- HfZr2TiO8 (space group I-4, No. 82), neutral Hf_Zr center (4-fold site), 24 atoms per supercell, pure elements as reference: DFT-PBEsol (remark: doubtful) formation energy -0.3 eV
- SnGeO4 (space group Cmmm), neutral Sn-on-Ge antisite, 24-atom cell, from the pure elements: PBE+D3(BJ) formation energy -0.2 eV